First-principles data

AuInSn in P4/nmm was studied in PET-OMAD-S (machine-learned potential), where its energy of formation equals -0.12 eV/atom.